{"compound": "gas-phase protolysis Ta((CH3)3CN)(N(CH3)2)3 + CH3OH → Ta((CH3)3CN)(N(CH3)2)2(CH3O) + HN(CH3)2", "method": "PBE0-D3(BJ)//ωB97X-D3(BJ)", "remark": "the same calculation in ωB97M-V missed its lab check on activation energies", "activation enthalpy at 298 K (from separated reactants, singlet path) [kJ/mol]": -26.7}